Calculated properties

When a surface O atom (bonded to 3 Al, and to Co of the adsorbate; 0.1 Å below the adsorbate-free surface's top heavy atom) beside the adsorbed product of the step CCTBA → CO* + C11H10Co2O5* (CCTBA dissociates at its Co-C bond) on bare α-Al2O3 (0001) substrate (areal coverage of 0.73 per square nanometer) is calculated with HSE06 ΔSCF on r2SCAN+rVV10 geometries (remark: its lab check passed, but had no case like this; the product may have lower forms), the O 1s binding energy (referenced to the vacuum level of the adsorbate-free surface, calibrated to one measured line) is 535.17 eV and the O 1s core-level shift with respect to the substrate line is -0.06 eV. We ran PBEsol ΔSCF on r2SCAN+rVV10 geometries on a surface O atom (bonded to Hf, and to O of the adsorbate; 0.3 Å above the adsorbate-free surface's top heavy atom) beside intact adsorbed O3 on bare monoclinic-phase HfO2 (001) substrate (areal coverage of 0.95 per square nanometer) (remark: its lab check passed, but had no case like this; the surface is metastable, as it has a lower form; at best metastable, as a reacted form is lower; a bond of the surface opens; less sure, as electrons probably drifted into a level that the hole pulls down) and found that its O 1s binding energy (referenced to the vacuum level of the adsorbate-free surface, calibrated to one measured line) is 537.34 eV and its O 1s core-level shift with respect to the substrate line is 1.16 eV. When a surface O atom (bonded to 2 Ti, and to Ta of the adsorbate; 0.1 Å above the adsorbate-free surface's top heavy atom) beside intact adsorbed TaCl5 on pristine anatase TiO2(101) (areal coverage of 0.86 per square nanometer) is calculated with HSE06 ΔSCF on r2SCAN+rVV10 geometries (remark: its lab check passed, but had no case like this), the O 1s binding energy (referenced to the vacuum level of the adsorbate-free surface, calibrated to one measured line) is 536.26 eV and the O 1s core-level shift with respect to the substrate line is 0.61 eV. When an O atom (bonded to C and Al, and to Si of the surface) of intact adsorbed AlMe2(OiPr) on α-quartz SiO2(0001) with Si–O–Si bridges closing the surface and no hydroxyls (areal coverage of 0.70 per square nanometer) is calculated with PBEsol ΔSCF on r2SCAN+rVV10 geometries (remark: its lab check passed, but had no case like this), the O 1s binding energy (referenced to the vacuum level of the adsorbate-free surface, calibrated to one measured line) is 538.03 eV and the O 1s core-level shift with respect to the substrate line is -0.26 eV. When a surface O atom (bonded to 3 Ti, and to Si of the adsorbate; 0.2 Å above the adsorbate-free surface's top heavy atom) beside the adsorbed product of the step O-H* + Si2Cl6 → O-Si(SiCl3)Cl2* + HCl (SiCl3 = trichlorosilyl) on TiN(111) with a complete O monolayer at the would-be N positions and 1/3 ML of H bound to O (areal coverage of 1.08 per square nanometer) is calculated with PBEsol ΔSCF on r2SCAN+rVV10 geometries (remark: its lab check passed, but had no case like this; an idealized termination; the product may have lower forms), the O 1s core-level binding energy relative to EF (calibrated against one experimental peak) is 532.20 eV. We ran PBEsol ΔSCF on r2SCAN+rVV10 geometries on a surface O atom (bonded to H and Zn, and to Zn of the adsorbate; 0.6 Å above the adsorbate-free surface's top heavy atom) beside the adsorbed product of the step O-ZnEt* + N2O → O-Zn(OEt)* + N2 (earlier: ZnEt2 binds at O-H and loses Et as C2H6) on hydroxylated wurtzite ZnO(0001) (5.6 bridging OH/nm²) (areal coverage of 0.92 per square nanometer) (remark: its lab check passed, but had no case like this; the slab has an unscreened polarization field; the slab's own field lowers the top's lines by roughly 0.2 eV against the substrate's; the product may have lower forms) and found that its O 1s binding energy (referenced to the vacuum level of the adsorbate-free surface, calibrated to one measured line) is 534.86 eV and its O 1s core-level shift with respect to the substrate line is 1.33 eV. We ran PBEsol ΔSCF on r2SCAN+rVV10 geometries on an O atom (bonded to 4 Cu of the surface) of adsorbed atomic O on bare Cu(100) slab (areal coverage of 0.99 per square nanometer) and found that its O 1s core-level binding energy relative to EF (calibrated against one experimental peak) is 529.59 eV. We ran PBEsol ΔSCF on r2SCAN+rVV10 geometries on a surface O atom (bonded to 2 Ga, and to C of the adsorbate; 0.9 Å above the adsorbate-free surface's top heavy atom) beside intact adsorbed acetic acid on bare (010) β-Ga2O3 (areal coverage of 0.73 per square nanometer) (remark: its lab check passed, but had no case like this; the surface is metastable, as it has a lower form; at best metastable, as a reacted form is lower; a bond of the surface opens) and found that its O 1s binding energy (referenced to the vacuum level of the adsorbate-free surface, calibrated to one measured line) is 537.68 eV and its O 1s core-level shift with respect to the substrate line is 1.26 eV. We ran PBEsol ΔSCF on r2SCAN+rVV10 geometries on an O atom (in C12H10Co2O6; bonded to C, and to Zr of the surface; O-C 1.15 Å, O-surface Zr 2.55 Å) of reacted dicobalt hexacarbonyl tert-butylacetylene (rearranged) on bare monoclinic ZrO2(-111) (coverage 0.75 per nm²) (remark: its lab check passed, but had no case like this; other products may be lower; less sure, as electrons probably drifted into a level that the hole pulls down) and found that its O 1s binding energy (referenced to the vacuum level of the adsorbate-free surface, calibrated to one measured line) is 539.33 eV and its O 1s core-level shift with respect to the substrate line is 3.99 eV. When an O atom (bonded to O, and to Si of the surface) of intact adsorbed O2 on clean Si0.5Ge0.5(100)-p(2×2) with buckled dimers (areal coverage of 0.82 per square nanometer) is calculated with HSE06 ΔSCF on r2SCAN+rVV10 geometries (remark: one random arrangement of the alloy; at best metastable, as a reacted form is lower; less sure, as electrons probably drifted into a level that the hole pulls down), the O 1s binding energy (referenced to the vacuum level of the adsorbate-free surface, calibrated to one measured line) is 536.37 eV. When a surface O atom (bonded to In, and to Ti of the adsorbate; 0.7 Å above the adsorbate-free surface's top heavy atom) beside the adsorbed product of the step O-H* + Ti(NMe2)4 → O-Ti(NMe2)3* + HNMe2 on bixbyite-phase In2O3(111) after hydroxylation, with 3.4 OH/nm² in bridging positions (areal coverage of 0.56 per square nanometer) is calculated with r2SCAN ΔSCF on r2SCAN+rVV10 geometries (remark: its lab check passed, but had no case like this; the product may have lower forms), the O 1s binding energy (referenced to the vacuum level of the adsorbate-free surface, calibrated to one measured line) is 534.27 eV, the O 1s core-level shift with respect to the substrate line is 0.40 eV, the initial-state part of BE(O 1s) − BE(substrate O 1s) is 0.21 eV and the final-state contribution to the O 1s core-level shift relative to the substrate peak is 0.19 eV. We ran r2SCAN ΔSCF on r2SCAN+rVV10 geometries on a surface O atom (bonded to 2 Ta, and to Al of the adsorbate; 2.5 Å below the adsorbate-free surface's top heavy atom) beside the adsorbed product of the step O-H* + O-AlEt2* → (O)2AlEt* + C2H6 (earlier: AlEt3 monomer binds at O-H and loses Et as C2H6) on a-Ta2O5 (4.7 OH/nm²) (areal coverage of 0.79 per square nanometer) (remark: its lab check passed, but had no case like this; one small patch, and a learned potential made the glass; the surface is metastable, as it has a lower form; the product may have lower forms) and found that its O 1s binding energy (referenced to the vacuum level of the adsorbate-free surface, calibrated to one measured line) is 536.02 eV, its O 1s core-level shift with respect to the substrate line is 0.79 eV, its initial-state part of BE(O 1s) − BE(substrate O 1s) is 0.50 eV and its final-state contribution to the O 1s core-level shift relative to the substrate peak is 0.29 eV. We ran r2SCAN ΔSCF on r2SCAN+rVV10 geometries on a surface O atom (bonded to H and 2 La; accepting an H bond from O, donating an H bond to O; 0.4 Å below the adsorbate-free surface's top heavy atom) beside the adsorbed product of the step OH* + H2O2 → OOH* + H2O on La2O3(0001) (hexagonal, hydroxylated, 10.0 OH/nm²) (areal coverage of 0.83 per square nanometer) (remark: its lab check passed, but had no case like this; one of several forms of this termination; the surface is metastable, as it has a lower form; the product may have lower forms; a little less sure, as it converged slowly) and found that its O 1s binding energy (referenced to the vacuum level of the adsorbate-free surface, calibrated to one measured line) is 534.42 eV. We ran HSE06 ΔSCF on r2SCAN+rVV10 geometries on an O atom (bonded to Mo, and to Si of the surface; O-Mo 1.89 Å, O-surface Si 1.68 Å) of intact adsorbed MoO2Cl2 on Si(100)-p(2×2) (clean, buckled dimers) (areal coverage of 0.85 per square nanometer) (remark: its lab check passed, but had no case like this; at best metastable, as a reacted form is lower; less sure, as electrons probably drifted into a level that the hole pulls down) and found that its O 1s binding energy (referenced to the vacuum level of the adsorbate-free surface, calibrated to one measured line) is 536.20 eV. When a surface O atom (bonded to Si, and to Si of the adsorbate; accepting an H bond from N; level with the adsorbate-free surface's top heavy atom) beside intact adsorbed Si2Cl6 on β-Si3N4(0001) with 6.0 OH and 6.0 NH per nm² (coverage 0.67 per nm²) is calculated with r2SCAN ΔSCF on r2SCAN+rVV10 geometries (remark: its lab check passed, but had no case like this; the surface is metastable, as it has a lower form; partly dissociated, with a bond stretched by over 18%; a bond of the surface opens), the O 1s binding energy (referenced to the vacuum level of the adsorbate-free surface, calibrated to one measured line) is 537.67 eV.